Within HSE06, PtNb7 (space group I4/mmm, No. 139) (lattice fixed to that of V7Pt) is found to have a lowest optical phonon at the zone centre (negative if imaginary) of 169.8 cm⁻¹. Within HSE06, AlB2-type VB2 (space group P6/mmm) (+3% uniaxial strain along [0001]) is found to have a lowest optical phonon at the zone centre (negative if imaginary) of 470.7 cm⁻¹. CuPdMgSi (space group F-43m, No. 216) was studied in MACE-MPA-0 (machine-learned potential), where its lowest optical phonon at the zone centre (negative if imaginary) equals 82.39 cm⁻¹. AuGaSe2 (space group P42/m) (+2% biaxial strain in the (110) plane, other dimensions held) was studied in PBEsol, where its lowest optical phonon at the zone centre (negative if imaginary) equals 41.60 cm⁻¹. Mg3N2 (space group P63/mmc) (-0.75% biaxial strain in the (0001) plane) was studied in HSE12, where its lowest optical phonon at the zone centre (negative if imaginary) equals 143.7 cm⁻¹. Zr2N2Te (space group P6_3/mmc, No. 194) (biaxial ε∥ = -1%, (0001) plane) was studied in r2SCAN, where its lowest optical phonon at the zone centre (negative if imaginary) equals 68.11 cm⁻¹. CuZnGaSe3 (space group Cm) was studied in r2SCAN, where its lowest optical phonon at the zone centre (negative if imaginary) equals 59.17 cm⁻¹. Within PBEsol, Ti2Mn3Fe (space group R-3m) is found to have a lowest optical phonon at the zone centre (negative if imaginary) of 184.3 cm⁻¹. InGaBP3 (space group P3m1) (-3% uniaxial strain along [0001]) was studied in PBEsol, where its lowest optical phonon at the zone centre (negative if imaginary) equals 50.57 cm⁻¹, its mean lattice thermal conductivity at 300 K equals 6.109 W/(m K), its lattice thermal conductivity across the c axis at 300 K equals 6.418 W/(m K), its lattice thermal conductivity along the c axis at 300 K equals 5.489 W/(m K) and its mean lattice thermal conductivity at 300 K with a single isotope of each element equals 6.149 W/(m K). Within PET-OMat-S (machine-learned potential), NbTi2C2N (space group Amm2) is found to have a lowest optical phonon at the zone centre (negative if imaginary) of 70.38 cm⁻¹. CoNbTiSi2 (space group I-4m2, No. 119) (at p = 5 GPa) was studied in SevenNet-0 (machine-learned potential), where its lowest optical phonon at the zone centre (negative if imaginary) equals 30.02 cm⁻¹. Within PBEsol, SnCu4Ag (space group F-43m, No. 216) is found to have a lowest optical phonon at the zone centre (negative if imaginary) of 66.06 cm⁻¹.